DFT results

We ran hybrid DFT (HSE06) on F(O)-La(Zr) in ordered Hf0.5Zr0.5O2 (#7) (polar orthorhombic phase, Hf and Zr in alternate (001) planes, charge -1, spin 1/2, on the O site with 1 Hf and 2 Zr at a mean 2.11 Å, about C1 symmetry, nucleus: F with 1 Zr at 2.17 Å, 1 Hf at 2.18 Å and 1 La at 2.45 Å, part of the defect, 2.17 Å from the atom with the most spin) (remark: this charge is never the stable one; in a test radical the isotropic part was over 25% off the all-electron value) and found that its isotropic part of the fluorine-19 hyperfine coupling is -5.31 MHz and its ¹⁹F dipolar hyperfine coupling T (A∥ = A_iso + 2T) is 10.9 MHz.